| Crystal | Case | Functional | Remark | Result |
|---|---|---|---|---|
| lone N atom on free-standing graphene missing two adjacent carbon atoms | - | r2SCAN+rVV10 | not checked against measurements; roughly relaxed, and needn't be a minimum or a saddle | energy relative to the free atom held at the neck of the widest channel -5.41 eV |
| one Cl atom on free-standing graphene with a divacancy whose 4 rim atoms each carry one H | - | r2SCAN+rVV10 | r2SCAN+rVV10 missed the one such barrier measured | relative energy ΔE at the permeation TS (vs. free atom) 2.55 eV; transition-state energy for crossing the sheet vs. ½ Cl2 3.84 eV; energy at the transition state for passing through, with respect to adsorption on the pristine sheet 3.43 eV |
| isolated Ti atom on a suspended pristine 1H-MoSe2 monolayer | - | rev-vdW-DF2 on r2SCAN+rVV10 geometries | the same calculation in r2SCAN+rVV10 missed its lab check; the saddle is unconfirmed; the highest hop lies on one face, not in the crossing | ETS (through-sheet penetration, free atom = 0) -1.86 eV |
| one B atom on free-standing monolayer h-BN with a tetravacancy centred on a missing N (the N and its three neighbours) whose 6 edge atoms are O | - | r2SCAN+rVV10 | not checked against measurements; roughly relaxed, and needn't be a minimum or a saddle | energy relative to the free atom held at the neck of the widest channel -0.15 eV |
| one S atom on suspended graphene with a hexavacancy whose 6 rim carbons are each passivated by one H | - | r2SCAN+rVV10 | r2SCAN+rVV10 missed the one such barrier measured | relative energy ΔE at the permeation TS (vs. free atom) -0.26 eV; energy at the transition state for passing through, with respect to adsorption on the pristine sheet 0.31 eV |
| one Se atom on free-standing monolayer h-BN with a tetravacancy centred on a missing N (the N and its three neighbours) whose 6 edge atoms are O | - | r2SCAN+rVV10 | r2SCAN+rVV10 missed the one such barrier measured | relative energy ΔE at the permeation TS (vs. free atom) 1.06 eV; energy at the transition state for passing through, with respect to adsorption on the pristine sheet 1.50 eV |
| one niobium atom on an unsupported, defect-free monolayer of 1T-PtS2 | - | rev-vdW-DF2 on r2SCAN+rVV10 geometries | the same calculation in r2SCAN+rVV10 missed its lab check | ETS (through-sheet penetration, free atom = 0) -4.73 eV |
| lone niobium atom on a free-standing one-layer 1H-MoTe2 membrane with one missing Te atom in the top face | - | rev-vdW-DF2 on r2SCAN+rVV10 geometries | the same calculation in r2SCAN+rVV10 missed its lab check; the top is a crossing of two electronic states | ETS (through-sheet penetration, free atom = 0) -2.09 eV; ETS for penetration vs. adatom on the pristine sheet 0.31 eV |
| one S atom on free-standing monolayer h-BN with a 21.8° tilt boundary of pentagons and heptagons, with B-B bonds | the relaxed defect's two sides differ, and one is called the upper | RPBE-D3(0) on r2SCAN+rVV10 geometries | r2SCAN+rVV10 missed the one such barrier measured; bonds of the sheet break open; partly strain, at r2SCAN+rVV10's lattice constant | relative energy ΔE at the permeation TS (vs. free atom) 1.10 eV; energy at the transition state for passing through, with respect to adsorption on the pristine sheet 1.82 eV |
| single C atom interacting with a perfect free-standing monolayer of 1H-MoS2 | - | RPBE-D3(0) on r2SCAN+rVV10 geometries | r2SCAN+rVV10 missed the one such barrier measured; bonds of the sheet break open; partly strain, at r2SCAN+rVV10's lattice constant | relative energy ΔE at the permeation TS (vs. free atom) -1.66 eV |
| one P atom on suspended 1H-MoS2 monolayer with a closest-spaced top–bottom pair of S vacancies | - | r2SCAN+rVV10 | r2SCAN+rVV10 missed the one such barrier measured; bonds of the sheet break open | relative energy ΔE at the permeation TS (vs. free atom) -2.48 eV; energy at the transition state for passing through, with respect to adsorption on the pristine sheet -1.69 eV |
| one Y atom on a free-standing octahedral (1T) PtSe2 monolayer missing one Se atom from the upper face and a nearest Se atom from the lower face | - | HSE06+rVV10 on r2SCAN+rVV10 geometries | the same calculation in r2SCAN+rVV10 missed its lab check | ETS (through-sheet penetration, free atom = 0) -7.02 eV; ETS for penetration vs. adatom on the pristine sheet -2.26 eV |
| one F atom on free-standing graphene with one N_4V_2 centre (a divacancy whose 4 rim atoms are N) | - | r2SCAN+rVV10 | r2SCAN+rVV10 missed the one such barrier measured | relative energy ΔE at the permeation TS (vs. free atom) 0.35 eV; transition-state energy for crossing the sheet vs. ½ F2 1.19 eV; energy at the transition state for passing through, with respect to adsorption on the pristine sheet 1.86 eV |
| single H atom on free-standing 1L h-BN with a single B vacancy rimmed by 3 substitutional O atoms | - | HSE06-D3(BJ) on r2SCAN+rVV10 geometries | r2SCAN+rVV10 missed the one such barrier measured; partly strain, at r2SCAN+rVV10's lattice constant | relative energy ΔE at the permeation TS (vs. free atom) 1.26 eV; transition-state energy for crossing the sheet vs. ½ H2 3.52 eV; energy at the transition state for passing through, with respect to adsorption on the pristine sheet 1.29 eV |
| one Nb atom on free-standing monolayer 1H-MoS2 with Re in place of one Mo | - | r2SCAN+rVV10 | this method missed its lab check | ETS (through-sheet penetration, free atom = 0) -1.84 eV; energy of the penetration transition state referenced to bulk Nb 4.92 eV; ETS for penetration vs. adatom on the pristine sheet 0.82 eV |
| one F atom on free-standing monolayer h-BN with a six-atom hole (one ring) | - | RPBE-D3(0) on r2SCAN+rVV10 geometries | r2SCAN+rVV10 missed the one such barrier measured; the top is no saddle, but the path's highest minimum; partly strain, at r2SCAN+rVV10's lattice constant | relative energy ΔE at the permeation TS (vs. free atom) -5.39 eV; transition-state energy for crossing the sheet vs. ½ F2 -4.41 eV; energy at the transition state for passing through, with respect to adsorption on the pristine sheet -3.59 eV |
| one Zr atom on a free-standing octahedral (1T) PtSe2 monolayer missing one Se atom from the upper face and a nearest Se atom from the lower face | - | RPBE on r2SCAN+rVV10 geometries | the same calculation in r2SCAN+rVV10 missed its lab check; may not be converged | ETS (through-sheet penetration, free atom = 0) -5.94 eV; ETS for penetration vs. adatom on the pristine sheet -2.65 eV |
| one In atom on free-standing pristine monolayer InSe | - | rev-vdW-DF2 on r2SCAN+rVV10 geometries | the same calculation in r2SCAN+rVV10 missed its lab check; may not be converged | ETS (through-sheet penetration, free atom = 0) 0.56 eV |
| one In atom on free-standing monolayer 1H-MoS2 with two S vacancies, one in each face and as close as they can be, at 6% biaxial tension | - | RPBE on r2SCAN+rVV10 geometries | the same calculation in r2SCAN+rVV10 missed its lab check; the saddle is unconfirmed | ETS (through-sheet penetration, free atom = 0) -0.66 eV; ETS for penetration vs. adatom on the pristine sheet 0.85 eV |